First-principles data

Q: What does rev-vdW-DF2 give for Al(CH₃)₂Cl* decomposition to Al(CH₃)₂* + Cl* over Al/Rh-terminated RhAl(110) with 15.8 atoms/nm² of predeposited rhodium (1.01 nm² cell)?
A: The length of the breaking Al-Cl bond in the transition state is 2.61 Å, the ν_imag of the transition state (magnitude, slab frozen) is 81 cm⁻¹, the total net Bader charge of the adsorbed species in the TS geometry is 0.60 e and the zero-point energy contribution to the forward activation barrier is 0.00 eV.